First-principles data

MnCo7 (P4/mmm, #123) by PBEsol → bulk modulus 205 GPa
Fe5Pb (P-3m1, #164) by PET-OMat-S (machine-learned potential) → bulk modulus 110 GPa
Hf3TiZn4 (Im-3m, #229) by HSE06 → bulk modulus 118 GPa
Ti2Ir2Rh3Pt (Fmmm, #69) by PBEsol → bulk modulus 285 GPa